DFT results

An O atom (bonded to 3 Ga; 2.38 Å from the defect) at an O vacancy holding two H (charge +2; as one H on metal and a hydroxyl; the missing O was bonded to 3 Ga; nearest metals Ga at 1.8 Å, Ga at 2.3 Å, Ga at 2.7 Å, Ga at 3.0 Å and Ga at 3.0 Å) in indium gallium oxide (amorphous, 1 In per 2 Ga) was studied in HSE06 on r²SCAN geometries (remark: such values missed their lab check; a learned potential made the glass), where its ¹⁷O QCC (C_Q) equals 7.03 MHz.

Within LAK on r²SCAN geometries, an O atom (bonded to 1 In and 3 Zn; to 2 In and 2 Zn without the defect; 3.70 Å from the defect) at an O vacancy holding one H (charge -1; as H on metal; the missing O was bonded to 1 In and 3 Zn; nearest metals Zn at 1.9 Å, Zn at 2.1 Å, Zn at 2.1 Å, In at 2.2 Å and Zn at 3.1 Å) in amorphous In-Zn oxide (In:Zn = 1:3) (remark: such values missed their lab check; a learned potential made the glass; it may ionize in a larger cell; metals trap two of the electrons, and in HSE06 such forms are almost never as stable as charge +1) is found to have a ¹⁷O QCC (C_Q) of 3.51 MHz.

An O atom (bonded to 5 Zn at 2.01 to 2.13 Å) in gallium zinc oxide (amorphous, 1 Ga per 5 Zn) (sample 3, generated by quenching, no defect introduced) was studied in r²SCAN with semicore states (remark: such values missed their lab check; a learned potential made the glass), where its ¹⁷O QCC (C_Q) equals 2.48 MHz.

Within r²SCAN with semicore states, an O atom (bonded to 2 In and 1 Zn at 1.94 to 2.04 Å) in amorphous In-Zn oxide (In:Zn = 2:1) (defect-free, quenched sample 8) (remark: such values missed their lab check; a learned potential made the glass) is found to have a ¹⁷O QCC (C_Q) of 5.42 MHz.

An O atom (bonded to 3 Ga at 1.80 to 2.01 Å) (the higher in coupling of 2 such) in gallium zinc oxide (amorphous, 5 Ga per 1 Zn) (sample 6, generated by quenching, no defect introduced) was studied in LAK on r²SCAN geometries (remark: such values missed their lab check; a learned potential made the glass), where its ¹⁷O QCC (C_Q) equals 5.33 MHz.

An O atom (bonded to 4 In; to 4 In and 1 Ga without the defect; 2.57 Å from the defect) at an O vacancy holding two H (charge 0; as two H on metals; the missing O was bonded to 1 In and 2 Ga; nearest metals Ga at 2.0 Å, Ga at 2.1 Å, In at 2.4 Å, In at 2.9 Å and Ga at 3.6 Å) in indium gallium oxide (amorphous, 2 In per 1 Ga) was studied in r²SCAN (remark: such values missed their lab check; a learned potential made the glass), where its ¹⁷O QCC (C_Q) equals 1.55 MHz and its ηQ equals 0.61.

An O atom (neighbours Ga at 1.83 Å (which has 4 O), Ga at 1.86 Å (4 O), Ga at 1.93 Å (4 O); 2.45 Å from the defect) at interstitial H (charge -1; as H on metal; nearest metals Ga at 1.7 Å, Ga at 1.8 Å, Ga at 2.7 Å, Ga at 3.2 Å and Ga at 3.2 Å) in amorphous In-Ga oxide (In:Ga = 1:5) was studied in LAK on r²SCAN geometries (remark: such values missed their lab check; a learned potential made the glass; usually not the lowest form at this charge), where its ¹⁷O QCC (C_Q) equals 5.16 MHz and its ηQ equals 0.69.

An O atom (bonded to 1 In, 1 Ga and 1 Zn at 1.79 to 2.13 Å) in amorphous 2:1:3 indium-gallium-zinc oxide (sample 3, generated by quenching, no defect introduced) was studied in r²SCAN with semicore states (remark: such values missed their lab check; a learned potential made the glass), where its ¹⁷O QCC (C_Q) equals 4.66 MHz.

Within LAK on r²SCAN geometries, an O atom (bonded to 3 Ga and 1 Zn; to 2 Ga and 1 Zn without the defect; 3.62 Å from the defect) at interstitial H (charge -1; as a hydroxyl; nearest metals Ga at 2.5 Å, Zn at 2.5 Å, Ga at 2.5 Å, Ga at 2.7 Å and Ga at 2.8 Å) in gallium zinc oxide (amorphous, 2 Ga per 1 Zn) (remark: such values missed their lab check; a learned potential made the glass; metals trap two of the electrons; the sign means little, as η is near 1) is found to have a ¹⁷O QCC (C_Q) of 3.70 MHz.

Within r²SCAN with semicore states, an O atom (bonded to 2 Ga and 2 Zn at 1.89 to 2.50 Å) in amorphous 1:3:6 indium-gallium-zinc oxide (sample 6, generated by quenching, no defect introduced) (remark: such values missed their lab check; a learned potential made the glass) is found to have a ¹⁷O QCC (C_Q) of -2.67 MHz.

An O atom (bonded to 2 In and 1 Ga; 3.54 Å from the defect) at an O vacancy holding one H (charge -1; as H on metal; the missing O was bonded to 1 In, 1 Ga and 1 Zn; nearest metals Ga at 1.5 Å, In at 1.8 Å, Zn at 2.3 Å, In at 3.4 Å and Ga at 3.6 Å) in amorphous 1:4:1 indium-gallium-zinc oxide was studied in LAK on r²SCAN geometries (remark: such values missed their lab check; a learned potential made the glass; metals trap two of the electrons, and in HSE06 such forms are almost never as stable as charge +1), where its ¹⁷O QCC (C_Q) equals 5.68 MHz.

An O atom (bonded to 1 In, 1 Ga and 2 Zn at 1.85 to 2.30 Å) in amorphous In-Ga-Zn oxide (In:Ga:Zn = 2:3:1) (defect-free, quenched sample 5) was studied in r²SCAN with semicore states (remark: such values missed their lab check; a learned potential made the glass), where its ¹⁷O QCC (C_Q) equals 3.21 MHz.

An O atom (bonded to 1 In, 1 Ga and 2 Zn at 1.89 to 2.13 Å) in amorphous 3:2:1 indium-gallium-zinc oxide (sample 8, generated by quenching, no defect introduced) was studied in LAK on r²SCAN geometries (remark: such values missed their lab check; a learned potential made the glass), where its ¹⁷O QCC (C_Q) equals 2.39 MHz.

An O atom (bonded to 2 In and 2 Zn; 3.39 Å from the defect) at an O vacancy holding one H (charge -1; as H on metal; the missing O was bonded to 4 Zn; nearest metals Zn at 1.7 Å, Zn at 1.7 Å, Zn at 1.9 Å, Zn at 2.3 Å and Zn at 3.2 Å) in indium zinc oxide (amorphous, 1 In per 2 Zn) was studied in r²SCAN (remark: such values missed their lab check; a learned potential made the glass; it may ionize in a larger cell; metals trap two of the electrons, and in HSE06 such forms are almost never as stable as charge +1; the sign means little, as η is near 1), where its ¹⁷O QCC (C_Q) equals 2.76 MHz and its ηQ equals 1.

Within LAK on r²SCAN geometries, an O atom (bonded to 2 In and 2 Zn at 1.99 to 2.31 Å) in amorphous 5:1:6 indium-gallium-zinc oxide (sample 6, generated by quenching, no defect introduced) (remark: such values missed their lab check; a learned potential made the glass) is found to have a ¹⁷O QCC (C_Q) of 5.50 MHz.

Within r²SCAN, an O atom (neighbours Zn at 2.11 Å (which has 5 O), Zn at 2.16 Å (4 O), In at 2.17 Å (5 O), In at 2.18 Å (3 O); 2.62 Å from the defect) at an O vacancy (charge 0; the missing O was bonded to 2 In and 1 Zn; nearest metals In at 1.2 Å, In at 2.1 Å, Zn at 2.2 Å, Zn at 3.1 Å and In at 3.4 Å) in indium zinc oxide (amorphous, 5 In per 1 Zn) (remark: such values missed their lab check; a learned potential made the glass) is found to have a ¹⁷O QCC (C_Q) of -4.70 MHz and a ηQ of 0.04.